Simulation summary

Crystal, Space group, Case, Method, Remark, Result, measured
Tl2Cu2Zr3Se8, C2/m, -, r²SCAN, -, electronic part of the relative permittivity at the r²SCAN level 10.88, -
Ca2SiSe4, Pnma, -, r²SCAN, -, net magnetic moment μ 0.0 Bohr magnetons per atom, -
CaWO4 (calcium tungsten oxide), P2/c, -, r²SCAN+U, -, bulk modulus 88 GPa, CaWO4 (I41/a): bulk modulus = 78 GPa
CaSn(BO3)2, R-3, -, r²SCAN, -, mass density 4.17 g cm⁻³; energy above the convex hull of competing phases -20 meV per atom; cohesive energy E_c 6.08 eV atom⁻¹, density = 4.2 g/cm³ (nordenskiöldine)
Cd3Te2S, Cc, -, HSE, -, computed band gap 1.5 eV, -
BiGa2S4, P4/nnc, -, r²SCAN+rVV10, -, depth of the in-gap state of the self-trapped hole 0.94 eV; E_ST (hole) 0.31 eV, -
InAl2N3, Cmc21, -, r²SCAN, -, bulk modulus 184 GPa, -
orthorhombic Ba2SiO4, Pnma, -, DD-r²SCANH with spin-orbit coupling, -, DD-r2SCANH minimum direct gap minus fundamental gap 0.00 eV, -
ZnNi2O4, I41/a, (110) surface, r²SCAN, -, "E_ad (intact NH3, r2SCAN) -1.47 eV", -
RbZr5S8, C2/m, -, r²SCAN, -, mass density 4.24 g cm⁻³; energy above the convex hull of competing phases 15 meV per atom; cohesive energy E_c 5.61 eV atom⁻¹; total DOS at the Fermi energy 0.45 per eV per atom, -
EuOBr (europium oxybromide), P4/nmm, -, r²SCAN, -, bulk modulus 30 GPa, -
TbCrTeO6, P-31c, -, HSE, 4f levels left out, computed band gap 4.5 eV, -